{"formula": "LaAg2Zn2", "case": "(100) film, about 8 Å thick (on the ordered crystal's own axes), with Au for the outermost Ag", "xc": "SOGGA", "calculated Eg [eV]": 0.00}
{"formula": "CuAg3Cd2Ge2Te8", "sg": "C2", "xc": "r2SCAN meta-GGA", "remark": "doubtful: so small a gap may close between the k-points", "calculated Eg [eV]": 0.07}